Simulation summary

CaSnN2 (space group Pna21), neutral N vacancy, N-rich by r2SCAN+rVV10 => formation energy 1.8 eV
orthorhombic Rb2HfSe3 (space group Cmcm, No. 63), neutral selenium vacancy defect, Se-rich by r2SCAN+rVV10 => formation energy 4.1 eV
Mn14FeCo (space group P4/mmm), neutral Co vacancy, Co-rich by DFT (r2SCAN) => formation energy 2.0 eV
K2Cu2ZrS4 (space group C2/m), neutral S vacancy, S-rich by r2SCANh => formation energy 3.3 eV
Co5Ir3 (space group C2/c), neutral Ir vacancy, Ir-rich by DFT (r2SCAN) => formation energy 1.8 eV
Lu4Hf3O12 (space group P-1), neutral Hf vacancy, Hf-rich by DFT (r2SCAN) => formation energy 15.8 eV
cubic ordered Mg0.75Hg0.25Te (space group P-43m, No. 215), neutral tellurium vacancy defect, Te-rich by r2SCAN+rVV10 => formation energy 2.6 eV
MgZn2Se3 (space group Cc), neutral Se vacancy, Se-rich by r2SCAN+rVV10 => formation energy 4.0 eV
triclinic KBiCu2S3 (space group P-1, No. 2), neutral bismuth vacancy defect, Bi-rich by r2SCAN+rVV10 => formation energy 1.6 eV
rhombohedral YBiSe3 (space group R3m, No. 160), neutral selenium vacancy defect, Se-rich by HSE06+D3 => formation energy 2.4 eV
orthorhombic Y6Cu2Ag (space group Immm, No. 71), neutral copper vacancy defect, Cu-rich by DFT (r2SCAN) => formation energy 0.8 eV
orthorhombic AgAlTeSe (space group I212121, No. 24), neutral silver vacancy defect, Ag-rich by r2SCAN+rVV10 => formation energy 0.7 eV